Simulation summary

Calculations on an In atom (neighbours O at 2.09, 2.12, 2.16, 2.16 and 2.21 Å; nearest metal Ga at 3.00 Å; 4.37 Å from the defect) at interstitial H (charge 0; as H on metal; nearest metals Zn at 1.7 Å, Zn at 1.8 Å, In at 3.0 Å, Zn at 3.1 Å and Ga at 3.5 Å) in low-density a-InGaZnO4 (ρ = 5.24 g/cm³) with LAK on r²SCAN geometries (remark: a learned potential made the glass; the structure isn't a minimum in HSE06; this form is never the stable one in HSE06) yield a net s spin on the atom (in its PAW sphere) of -0.002 electrons, a net p spin on the atom (in its PAW sphere) of 0.000 electrons and a net d spin on the atom (in its PAW sphere) of 0.002 electrons.

Calculations on a Zn atom (neighbours O at 1.94, 2.02 and 2.02 Å; H at 1.80 Å; nearest metal Ga at 2.78 Å; 1.8 Å from the defect) at an O vacancy holding one H (charge 0; as H on metal; the missing O was bonded to 2 Ga and 1 Zn; nearest metals Ga at 1.7 Å, Ga at 2.1 Å, Zn at 2.2 Å, Ga at 3.1 Å and Ga at 3.3 Å) in amorphous oxide of Ga and Zn in the atomic ratio 2:1 with HSE06 on r²SCAN geometries (remark: a learned potential made the glass; it may ionize in a larger cell; this form is never the stable one in HSE06) yield a net s spin on the atom (in its PAW sphere) of 0.010 electrons, a net p spin on the atom (in its PAW sphere) of 0.009 electrons and a net d spin on the atom (in its PAW sphere) of 0.002 electrons.